Computed values

HoGeSi(061) surface (space group Cmcm) was studied in r²SCAN, where its vacuum work function equals 4.36 eV.
Within HSE06, PrBi2O4Br (space group P4/mmm) is found to have an E_f of -1.93 eV/atom.
Within r²SCAN, In9Ni4Y11(100) surface (space group Cmmm) is found to have a surface energy γ of 1.25 J m-2.
In3AgSb2Te2 (space group P-4m2) was studied in derived from HSE06, and from the study of doping limits (r2SCAN+rVV10, against HSE06's band edges), where its Fermi energy range ΔE_F between the two doping limits equals 0.53 eV.